Calculated properties

When neutral Va_Si (next to 3 Nb, 5 Si and 2 W) in NbWSi₄ [Cmmm] (36-atom host supercell) is calculated with optB88-vdW, the mean density of states in a window of roughly ±0.4 eV centred on EF is 0.362 states/eV per atom.
When Sb_Ge (next to 3 Ni and 3 Pt) in Pt₃Ni₄Ge₃Si [P3m1] (16.7% Sb doping) is calculated with LDA, the mean density of states in a window of roughly ±0.4 eV centred on EF is 0.450 states/eV per atom.
When V₃CN₂ [P3̄m1] is calculated with PBE, the mean density of states in a window of roughly ±0.4 eV centred on EF is 0.737 states/eV per atom.
When neutral Va_Co in CaCo₂As₂ [I4/mmm] (25-atom host supercell) is calculated with RPBE, the mean density of states in a window of roughly ±0.4 eV centred on EF is 0.675 states/eV per atom, the electron spin polarization in an energy window around EF is 4.10 %, the net spin magnetisation per cell is 5.596 Bohr magnetons and the largest on-site spin moment is 0.722 Bohr magnetons.
We ran PBE on neutral Hg_Mg (8-fold site) in ordered Mg₀.₆₂₅Hg₀.₃₇₅ [P6₃/mcm] (32-atom host supercell) and found that its mean density of states in a window of roughly ±0.4 eV centred on EF is 0.315 states/eV per atom.
When Ta_W in ordered W₀.₅Mo₀.₅N [Pmc2₁] (25% Ta doping) is calculated with LDA (VWN), the mean density of states in a window of roughly ±0.4 eV centred on EF is 0.411 states/eV per atom.
We ran r²SCAN on B_N (site 4 of 4) in ordered W₀.₁₂₅Mo₀.₈₇₅N [P6̄m2] (12.5% B doping) (remark: doubtful: the average over energy may be far from the value at the Fermi level itself, and can even change the other way) and found that its mean density of states in a window of roughly ±0.4 eV centred on EF is 0.348 states/eV per atom.
We ran LDA (VWN) on ZrMoS4 [P-6m2] and found that its mean density of states in a window of roughly ±0.4 eV centred on EF is 0.211 states/eV per atom.
We ran PBEsol on Cu_Zn in C15 HfZn₂ (25% Cu doping) and found that its mean density of states in a window of roughly ±0.4 eV centred on EF is 0.975 states/eV per atom.
We ran LAK on Ti6BSi2 [P-62m] and found that its mean density of states in a window of roughly ±0.4 eV centred on EF is 0.588 states/eV per atom.
We ran PBE on NbSi₃C₄ [P3m1] and found that its mean density of states in a window of roughly ±0.4 eV centred on EF is 0.258 states/eV per atom.
When HfWO₅ [Pm] is calculated with PBEsol (remark: doubtful: the average over energy may be far from the value at the Fermi level itself, and can even change the other way), the mean density of states in a window of roughly ±0.4 eV centred on EF is 0.024 states/eV per atom.
When Mg₅Al₃ [Amm2] is calculated with LDA, the mean density of states in a window of roughly ±0.4 eV centred on EF is 0.418 states/eV per atom.
We ran PBEsol on neutral Va_W in VWN₂ [Imm2] (32-atom host supercell) and found that its mean density of states in a window of roughly ±0.4 eV centred on EF is 0.310 states/eV per atom.
We ran PBEsol on In substituting for Sn (site 1 of 3) in NiAuSn6Bi2 [C2] (16.7% In) and found that its mean density of states in a window of roughly ±0.4 eV centred on EF is 0.454 states/eV per atom.
We ran PBEsol on LaRhAs [I41md] and found that its mean density of states in a window of roughly ±0.4 eV centred on EF is 0.583 states/eV per atom.
When L12 Ni3Fe [Pm-3m] is calculated with PBE, the mean density of states in a window of roughly ±0.4 eV centred on EF is 0.880 states/eV per atom, the electron spin polarization in an energy window around EF is -59.74 % and the largest on-site spin moment is 2.899 Bohr magnetons. As measured, it has an ordered moment of 3.1 μB (single crystal, for Fe, 300 K, atomically ordered, neutron scattering).
We ran LAK on a neutral La interstitial in La5Sb3 [P63/mcm] (32-atom cell) and found that its mean density of states in a window of roughly ±0.4 eV centred on EF is 0.844 states/eV per atom.
When ordered TaTe₀.₅SeS₀.₅ [P3m1] is calculated with LDA, the mean density of states in a window of roughly ±0.4 eV centred on EF is 0.532 states/eV per atom.
We ran PBE on Au₂Ag₇Sn₃ [Amm2] and found that its mean density of states in a window of roughly ±0.4 eV centred on EF is 0.284 states/eV per atom.
When Pb_Ga in A15 Nb₃Ga [Pm3̄n] (sublattice concentration 1/8) is calculated with PBEsol, the mean density of states in a window of roughly ±0.4 eV centred on EF is 1.248 states/eV per atom.
When Hf substituting for Ti (next to 3 S and 3 Se) in Ti3SeS2 [Cm] (1 in 18) is calculated with PBE, the mean density of states in a window of roughly ±0.4 eV centred on EF is 0.325 states/eV per atom.
When Bi_Hf in Hf₂CN [P3̄m1] (sublattice concentration 1/18) is calculated with PBE, the mean density of states in a window of roughly ±0.4 eV centred on EF is 0.288 states/eV per atom.
We ran PBE on neutral Va_Zr in ordered Zr₀.₅Ti₀.₅Si [Pmc2₁] (32-atom host supercell) and found that its mean density of states in a window of roughly ±0.4 eV centred on EF is 0.461 states/eV per atom.